| crystal | case | functional | remark | energy difference ΔE relative to the bulk tetragonal rutile (P42/mnm) phase [meV per cation] | E_bulk(parent crystal) − E_bulk(rutile, P42/mnm) [meV per cation] |
|---|---|---|---|---|---|
| a free-standing (100) film of 6 cation layers cut from anatase (I41/amd) TiO2 | bare | one-shot HSE06 on r2SCAN+rVV10 orbitals and geometries | not checked against measurements; these methods wrongly put other TiO2 phases below rutile | 158.8 | -90.5 |